{"formula": "RbCuSc2Zr2F16", "sg": "No. 2", "xc": "HSE06", "calculated lowest direct bandgap [eV]": 4.03, "calculated band gap including spin-orbit coupling [eV]": 4.00, "crystal density [g/cm³]": 4.21, "signed distance to the hull of all other phases (positive above) [meV atom⁻¹]": 56}
{"formula": "Ca2Si5N8", "sg": "Cc", "xc": "HSE06", "calculated lowest direct bandgap [eV]": 4.89, "crystal density [g/cm³]": 3.07, "signed distance to the hull of all other phases (positive above) [meV atom⁻¹]": -44}